Calculated properties

Crystal & Symmetry & Case & Method & Theoretical band gap [eV] & experimental value \\
\hline
Fe5Ni6Ge & - & (001) film, about 10 Å thick (on the ordered crystal's own axes) & HSE06 & 0.00 & - \\
monoclinic MnWB$_{4}$ & P2$_{1}$/m & - & PBEsol & 0.00 & - \\
orthorhombic SrScAgSSe$_{2}$(110) & Cmcm & 11.5 Å film & PBEsol & 1.26 & - \\
monoclinic K$_{2}$CdSbH(010) & P2$_{1}$/m & 9.6 Å film & LDA & 1.34 & - \\
MgPbSe2 & R3m & (11-20) surface, 12.0 Å film & sX-LDA & 1.87 & - \\
hexagonal Mg$_{2}$Si(10-10) & P-62m & 18.2 Å film & LDA & 0.00 & bulk Mg2Si (cubic, Fm-3m): band gap 0.77 eV \\
monoclinic Cs$_{2}$CdPbO$_{4}$ & P2/m & - & r2SCAN & 1.30 & - \\
orthorhombic V$_{3}$Ru$_{5}$(100) & Pbam & 13.0 Å film & HSE06 & 0.00 & - \\
monoclinic Zr$_{2}$TiSnTe$_{8}$ & P2/m & free-standing 2D crystal, 2 layers & rVV10 & 0.00 & - \\
cubic Ni$_{6}$Zn$_{2}$C(111) & Fm-3m & 12.5 Å film & r2SCAN & 0.00 & - \\
monoclinic Sr$_{6}$AsP$_{2}$At$_{3}$ & C2/m & - & HSE06 & 2.32 & - \\
orthorhombic Ti$_{5}$WGe$_{2}$Si$_{2}$(010) & Cmmm & 6.5 Å film & HISS & 0.00 & - \\
tetragonal SrY$_{4}$Rh$_{5}$(110) & P4/mmm & 4.8 Å film & PBEsol & 0.00 & - \\
tetragonal ordered Ga$_{0.6}$Al$_{0.4}$As(100) & I-4m2 & 8.0 Å film & LDA & 1.05 & Ga0.6Al0.4As (alloy, F-43m): band gap 1.92 eV (film, 296 K, band-edge photoluminescence peak energy, composition by AES) \\
monoclinic VWAs$_{8}$ & C2 & - & v2-sregTM & 0.00 & - \\
Sc2PdAu & P4/mmm & - & PBEsol & 0.00 & - \\